Simulation summary

At the hybrid DFT (HSE06) level, Cu2BeO3 (space group I-4m2, tetragonal) shows a largest atomic moment of 0.70 μB, a magnetisation of 0.00 T and a lead of parallel spins over the best other order of -10 meV per magnetic atom.
At the r2SCAN+rVV10 level, Pb3ZrO5 (space group P21/c) shows a calculated least direct gap of 1.76 eV.
According to hybrid DFT (HSE06), MgScAlSe4 (space group Imma, orthorhombic) has a calculated least direct gap of 1.41 eV and a calculated band gap with spin-orbit coupling of 1.27 eV.
According to HSE06+D3, CON2S2 (space group C2/c, monoclinic) has a formation energy of 0.07 eV per atom.
At the DFT (r2SCAN) level, Re3FeB4 (space group P-6m2, hexagonal) shows a density of 13.21 g/cm³, an energy above competing phases of 148 meV/atom, a cohesive energy of 6.72 eV/atom and a states at Fermi level of 0.36 per eV per atom.
At the DFT (r2SCAN) level, Nb6Mn6Ge4BAs (space group P-62m, hexagonal) shows a volume of 14.8 Å³ per atom.
According to DFT (r2SCAN), InGe14Sb (space group F-43m, cubic) has a formation energy of 0.06 eV per atom.
At the DFT (r2SCAN) level, wurtzite-derived Mg2SbN3 shows a density of 4.35 g/cm³, an energy above competing phases of -14 meV/atom and a cohesive energy of 3.92 eV/atom.
According to DFT (r2SCAN), VWN3 (space group P21/c) has a formation energy of -0.76 eV per atom.
At the DFT (r2SCAN) level, a Ta24Os5Au3(3 1 0) slab (space group Im-3, cubic) shows a surface energy of 3.13 J/m².
At the r2SCAN+rVV10 level, MgSnO (space group I4/mmm, tetragonal) shows a volume of 16.5 Å³ per atom.
According to DFT (r2SCAN), V4Mn4C (space group P4/mmm) has a volume of 12.2 Å³ per atom.